DFT results

crystal	symmetry	system	functional	remark	result
Zr2W3Re	R-3m	-	LDA	-	net magnetic moment μ 0.0 Bohr magnetons per atom
Ti3Sn2C2(0001) surface	P-3m1	-	r²SCAN	-	specific surface energy 0.7 J/m2
Ca9Fe2N8	C2/m	-	r²SCAN	-	particle elongation (Gibbs–Wulff construction) 1.04; flatness of the Wulff polyhedron 1.18; Wulff area fraction of the main facet family 24 %; weighted surface energy γ̄ (Wulff shape) 0.83 J/m2; formation energy of a 5 nm nanoparticle -0.767 eV atom⁻¹; ECS sphericity 0.92
LiGaSe2 (lithium gallium selenide)	P4_12_12	(201)-oriented surface	r2SCAN+rVV10	may be polar	specific surface energy 0.5 J/m2